DFT results

1. aluminum replacing germanium or silicon at the interface between the Ge layer and the Si0.25Ge0.75(001) substrate, 0.79×10¹⁴ per cm²: r²SCAN (remark: the alloy is an ordered stand-in) energy of segregation to the interface from within Si0.25Ge0.75 -0.13 eV, segregation energy from bulk Ge 0.03 eV